Within r²SCAN+rVV10, ordered Cd0.5Zn0.5SnAs2 (#82) is found to have a calculated least direct gap of 0.15 eV.
Within DFT (r2SCAN), ScHf2N3 (P-3m1) is found to have a shear modulus of 183 GPa and a Young's modulus of 444 GPa.